First-principles data

With r2SCAN meta-GGA, we obtain for the (130) surface of Hf3FeN (Cmcm) (remark: on (130), O next to Hf, H to Fe and Hf) a r2SCAN dissociative adsorption energy of H2O (adjacent fragments) of -3.56 eV.
With r2SCAN meta-GGA, we obtain for a (101) slab of TiNiSi-type LaPtSn (Pnma) (remark: on (101), O next to La, H to Pt) a r2SCAN dissociative adsorption energy of H2O (adjacent fragments) of -1.71 eV.